DFT results

DD-RSH-CAM run on C₂H₄CdN₈O₂ in P1̄, O vacancy (V_O), 2i position, fractional coordinates 0.15, 0.42, 0.7 finished: transition level (+2/0) above E_v = 2.72 eV, transition level (+2/0) below E_c = 3.81 eV
r²SCAN run on quartz (SiO₂) in P3₂21, Mg-C pair (Mg_Si–C_Si) (remark: the host may rearrange around C_Si–Mg_Si(+1); C_Si–Mg_Si can rearrange into a lower defect) finished: donor level (+1/0) above E_v = 0.45 eV
r2SCAN with HSE06 band edges run on Al₇BN₈ in Cm, N on the B site (N_B) finished: double donor level (+2/+1) above E_v = 0.92 eV, double donor level (+2/+1) below E_c = 4.17 eV, donor level (+1/0) above E_v = 1.94 eV, donor level (+1/0) below E_c = 3.14 eV, acceptor level (0/-1) above E_v = 1.98 eV, acceptor level (0/-1) below E_c = 3.11 eV
HSE06 run on ordered GaSb₀.₇₅As₀.₂₅ in P4̄3m, Sb-site O (O_Sb) finished: donor level (+1/0) above E_v = 0.47 eV, donor level (+1/0) below E_c = 0.00 eV
r2SCAN with HSE06 band edges run on SrO₂ in Pnma, O-site N (N_O), 4c site (0.37, 0.25, 0.57) finished: donor level (+1/0) above E_v = 0.57 eV, donor level (+1/0) below E_c = 3.69 eV, acceptor level (0/-1) above E_v = 3.21 eV, acceptor level (0/-1) below E_c = 1.04 eV
r²SCAN run on 2H-MoS₂ in P6₃/mmc, Ta-Cl pair (Ta_Mo–Cl_S) finished: acceptor level (0/-1) above E_v = 1.11 eV
HSE06 run on BaIn2O4 in P21/m, Sn on In's site, site 2e at 0.84 0.25 0.89 finished: donor level (+1/0) above E_v = 3.67 eV, donor level (+1/0) below E_c = 0.03 eV
r2SCAN with HSE06 band edges run on KNaS in Pnma, S vacancy (remark: further charges may be stable) finished: double donor level (+2/+1) above E_v = 1.37 eV, double donor level (+2/+1) below E_c = 2.25 eV, donor level (+1/0) above E_v = 2.67 eV, donor level (+1/0) below E_c = 0.94 eV
r2SCAN with HSE06 band edges run on Pb₃GeO₅ in P2₁, Pb vacancy (V_Pb), site 2a: 0.01 0 0.02 (remark: further charges may be stable) finished: transition level (+2/-1) above E_v = 0.88 eV, transition level (+2/-1) below E_c = 2.42 eV, double acceptor level (-1/-2) above E_v = 0.90 eV, double acceptor level (-1/-2) below E_c = 2.41 eV
r2SCAN+rVV10 with HSE06 band edges run on ordered W₀.₅Mo₀.₅Se₂ in Cmm2, W-site Re (Re_W) finished: donor level (+1/0) above E_v = 1.01 eV, donor level (+1/0) below E_c = 0.48 eV, acceptor level (0/-1) above E_v = 1.33 eV, acceptor level (0/-1) below E_c = 0.17 eV
r2SCAN+rVV10 with HSE06 band edges run on Sr6SeS5 in C2/m, Sr vacancy, site 8j at 0.25 0.33 0.75 finished: double acceptor level (-1/-2) above E_v = 1.14 eV, double acceptor level (-1/-2) below E_c = 2.21 eV
r2SCAN with HSE06 band edges run on RbSmMo2O8 in Pbcn, Zr on Sm's site (remark: further charges may be stable; 4f levels left out) finished: donor level (+1/0) above E_v = 4.27 eV, donor level (+1/0) below E_c = 0.84 eV
r2SCAN with HSE06 band edges run on CrVO4-type InPO₄ in Cmcm, O-site N (N_O), Wyckoff site 8g, x = 0.24, y = 0.47, z = 0.25 finished: acceptor level (0/-1) above E_v = 2.33 eV, acceptor level (0/-1) below E_c = 2.13 eV
r2SCAN+rVV10 with HSE06 band edges run on YCuTe₂ in P3m1, interstitial Cu (Cuᵢ) finished: donor level (+1/0) above E_v = 1.10 eV, donor level (+1/0) below E_c = 0.03 eV
DD-RSH-CAM run on NiAs-type BaO in P63/mmc, C on O's site finished: transition level (+4/+3) above E_v = 0.10 eV, transition level (+4/+3) below E_c = 4.84 eV, donor level (+1/0) above E_v = 2.91 eV, donor level (+1/0) below E_c = 2.03 eV, acceptor level (0/-1) above E_v = 3.73 eV, acceptor level (0/-1) below E_c = 1.21 eV
DD-RSH-CAM run on tausonite (SrTiO₃), Sr-site Ru (Ru_Sr) (remark: further charges may be stable; The perfect crystal gains by a distortion that a defect or a carrier set off in the larger supercell, so it is probably unstable at 0 K, and these numbers are for the undistorted form) finished: donor level (+1/0) above E_v = 2.80 eV, donor level (+1/0) below E_c = 1.47 eV, acceptor level (0/-1) above E_v = 3.75 eV, acceptor level (0/-1) below E_c = 0.51 eV, double acceptor level (-1/-2) above E_v = 4.06 eV, double acceptor level (-1/-2) below E_c = 0.21 eV
HSE06 run on SrCu₂GeS₄ in P3₂21, Sr on the Cu site (Sr_Cu) finished: transition level (+1/-1) above E_v = 1.83 eV, transition level (+1/-1) below E_c = 0.55 eV
r2SCAN with HSE06 band edges run on ZnGa2GeN4 in I-42m, Ge vacancy (remark: further charges may be stable) finished: transition level (+4/+3) above E_v = 0.45 eV, transition level (+4/+3) below E_c = 2.54 eV, triple donor level (+3/+2) above E_v = 0.62 eV, triple donor level (+3/+2) below E_c = 2.37 eV, double donor level (+2/+1) above E_v = 1.12 eV, double donor level (+2/+1) below E_c = 1.87 eV
DD-RSH-CAM run on Li2HfO3 in C2/c, interstitial Li (remark: further charges may be stable) finished: donor level (+1/0) above E_v = 7.17 eV, donor level (+1/0) below E_c = 0.50 eV
r2SCAN+rVV10 with HSE06 band edges run on GeSb₂Te₄ in R3m, Ge-site As (As_Ge) (remark: further charges may be stable) finished: transition level (+1/-1) above E_v = 0.30 eV, transition level (+1/-1) below E_c = 0.10 eV
r2SCAN with HSE06 band edges run on Mg2Si2As3P in C2, Mg vacancy (remark: further charges may be stable) finished: acceptor level (0/-1) above E_v = 0.52 eV, acceptor level (0/-1) below E_c = 1.31 eV, double acceptor level (-1/-2) above E_v = 0.65 eV, double acceptor level (-1/-2) below E_c = 1.19 eV
r2SCAN with HSE06 band edges run on orthorhombic perovskite CaTiO₃, Ti on the Ca site (Ti_Ca) (remark: further charges may be stable; By its imaginary polar vibration the perfect crystal would distort at 0 K, and these numbers are for the undistorted form) finished: double donor level (+2/+1) above E_v = 3.39 eV, double donor level (+2/+1) below E_c = 0.53 eV
HSE06 run on m-ZrO₂, Zr-site Nb (Nb_Zr) finished: donor level (+1/0) above E_v = 3.62 eV, donor level (+1/0) below E_c = 1.59 eV, acceptor level (0/-1) above E_v = 4.30 eV, acceptor level (0/-1) below E_c = 0.90 eV
HSE06 run on LaAgOTe in P4/nmm, Te-site F (F_Te) (remark: further charges may be stable) finished: donor level (+1/0) above E_v = 0.94 eV, donor level (+1/0) below E_c = 1.46 eV, acceptor level (0/-1) above E_v = 0.99 eV, acceptor level (0/-1) below E_c = 1.41 eV, transition level (-1/-3) above E_v = 2.09 eV, transition level (-1/-3) below E_c = 0.31 eV
HSE06 run on Ga3AlSb4 in P-43m, Mg on Ga's site finished: acceptor level (0/-1) above E_v = 0.02 eV, acceptor level (0/-1) below E_c = 1.04 eV
r2SCAN with HSE06 band edges run on Cu₃In₂GaSe₆ in C2, In-site Mg (Mg_In), site 2a: 0 0.5 0 finished: acceptor level (0/-1) above E_v = 0.04 eV, acceptor level (0/-1) below E_c = 0.91 eV
r2SCAN with HSE06 band edges run on K₂LiAlH₆ in R3̄m, Al-site Si (Si_Al), Wyck. 3b, frac. coords. 0 0 0.5 finished: donor level (+1/0) above E_v = 3.59 eV, donor level (+1/0) below E_c = 0.10 eV
r2SCAN with HSE06 band edges run on cation-ordered wurtzite Zn₃WN₄, Zn-site Al (Al_Zn), Wyck. 4b, frac. coords. 0.25 0.33 0.5 (remark: further charges may be stable) finished: donor level (+1/0) above E_v = 3.31 eV, donor level (+1/0) below E_c = 0.54 eV
HSE06 run on ZnTa₂O₆ in P4₂/mnm, Zn-site Co (Co_Zn) finished: double donor level (+2/+1) above E_v = 0.19 eV, double donor level (+2/+1) below E_c = 4.28 eV, donor level (+1/0) above E_v = 1.12 eV, donor level (+1/0) below E_c = 3.35 eV, acceptor level (0/-1) above E_v = 4.44 eV, acceptor level (0/-1) below E_c = 0.03 eV
HSE06 run on antifluorite K₂Te, Te-site I (I_Te) finished: donor level (+1/0) above E_v = 2.85 eV, donor level (+1/0) below E_c = 0.14 eV
r2SCAN with HSE06 band edges run on CuAu-ordered CuInS2 in P-4m2, N on S's site finished: acceptor level (0/-1) above E_v = 0.17 eV, acceptor level (0/-1) below E_c = 0.95 eV
HSE06 run on Ag₂GaBSe₄ in I4̄, Ga-site Si (Si_Ga) finished: transition level (+1/-1) above E_v = 1.73 eV, transition level (+1/-1) below E_c = 0.21 eV